Simulation summary

Formula; Symmetry; Method; Remark; Calculated band gap [eV]
RbAgNpBr6 (rubidium silver neptunium bromide); P-31c; DFT-HSE06; -; 2.37
Ca10(PO4)6S; P-3; DFT-HSE06; -; 5.20
RbSr4(BO3)3; Ama2; DFT-r2SCAN; -; 5.09
LaEuAu2; P21/m; DFT-r2SCAN; -; 0.00
CsAgCaCl4 (cesium silver calcium chloride); P21/m; DFT-HSE06; -; 4.97
BaYCuTe3 (barium yttrium copper telluride); P21/m; DFT-HSE06; -; 1.02
LiLa3SiS7; P63; DFT-HSE06; -; 2.79
BaAgSn2S6 (barium silver tin sulfide); C2/c; r2SCAN+rVV10; -; 0.00
SrPdVO5 (strontium palladium vanadium oxide); P-1; DFT-HSE06; -; 1.82
RhBrCl2; C2/m; DFT-HSE06; -; 2.69
TbCl2F; C2/c; DFT-HSE06; 4f levels left out; 6.30
Rb2PuTa2O7 (rubidium plutonium tantalum oxide); I4/mmm; r2SCAN+U; -; 0.00
LiAg4F5 (lithium silver fluoride); I4; DFT-HSE06; -; 1.67
Mg3HgS4; P-43m; GW (G0W0 from r2SCAN); -; 3.64
LiUCl5; C2/c; r2SCAN+U; -; 1.75
MoNi3P2 (molybdenum nickel phosphide); Pmc21; DFT-r2SCAN; -; 0.00
Na5TlS4 (sodium thallium sulfide); P21/m; DFT-HSE06; -; 2.34
Rb3LaSc2Te6 (rubidium lanthanum scandium telluride); C2/m; r2SCAN+rVV10; -; 1.41
CsRbAs2P; Fmmm; DFT-HSE06; -; 1.05
intermetallic ScTa2Mn9; R-3m; DFT-r2SCAN; -; 0.00
K2TlInCl6; R3; DFT-HSE06; -; 3.94
C13H14N2O4S2; P21; DFT-HSE06; -; 4.91
NaCa2HgF8 (sodium calcium mercury fluoride); Pmmm; DFT-HSE06; -; 1.26
Tl3SmHo2S6; C2/m; DFT-HSE06; 4f levels left out; 2.10
C4H8Br2CdO4Pb2; P-1; DFT-HSE06; -; 4.31
intermetallic Ti3Cu4Sn4; Immm; DFT-HSE06; -; 0.00
Na2SrP4O12; P4/nbm; DFT-HSE06; -; 7.45
Ge3(PO4)F3; R3; DFT-HSE06; -; 5.58
intermetallic PdZn2; Cmm2; DFT-r2SCAN; -; 0.00
Na3Sr2SbO6; C2/m; DFT-HSE06; -; 4.02
CsNa(BF4)2; R-3; DFT-HSE06; -; 10.21
K4CaUSi4O14; P-4n2; DFT-HSE06; -; 4.12